Within r²SCAN, HfNbP2 (space group R3m) is found to have a volume of 17 Å³ per atom.

Within GGA-PBEsol, Mg2ZrCu4Ge (space group P4/mmm) is found to have an elastic constant C33 of 147.7 GPa, an elastic constant C44 of 65.18 GPa, a Poisson's ratio (Hill average) of 0.286, a longitudinal speed of sound in a polycrystal of 5.066 km/s, a transverse speed of sound in a polycrystal of 2.775 km/s and an elastic Debye temperature of 373.0 K.

Within r²SCAN, CaLaAuGa (space group F-43m) is found to have a lattice constant a of 7.422 Å, a density of 7.241 g/cm³ and a mean distance to the nearest neighbour of 3.214 Å.

Within rVV10, LuBrI2 (space group P21/m) (-1.5% biaxial strain in the (010) plane) is found to have a computed smallest direct gap of 2.344 eV.

Within MS1, Sn2PbSi (space group R3m) is found to have a formation energy of 0.2 eV per atom.

CrPb2 (space group I4/mmm) was studied in GGA-PBEsol (remark: not the ground state), where its lowest optical phonon at the zone centre (negative if imaginary) equals 49.38 cm⁻¹.

Within LDA+U, manganese monoxide (space group Cmc2_1) (-2% biaxial strain parallel to (001)) is found to have a net magnetic moment of 0.0 μB per atom.

MgScCu2Ag2 (space group Imm2) was studied in GGA-PBEsol, where its computed band gap equals 0.0 eV.